single-layer SnSe with the SnS-type structure (at -2% strain along the zigzag axis with the other axis held, uniform polarization reversal at fixed lattice, at the transition state) was studied in r2SCAN+rVV10 (remark: not checked against measurements), where its shortest tin–selenium distance for 5-coordinate tin equals 2.68 Å and its max d(Sn-Se) for CN(Sn) = 5 equals 3.23 Å.